Sn in place of one Si atom 0.3 Å below the Si-terminated C49-TiSi2(021) surface, axes a < c < b
functional: RPBE on rescaled rev-vdW-DF2 geometries
remark: the same calculation in rev-vdW-DF2 missed its lab check on pure metals; the real surface would probably be partly covered by its own adatoms
substitutional defect formation energy with chemical potentials from solid α-Sn and solid Si: -0.39 eV
segregation energy E_seg with respect to the same type of site at a depth of 5.1 Å (negative if this site is favoured): -1.75 eV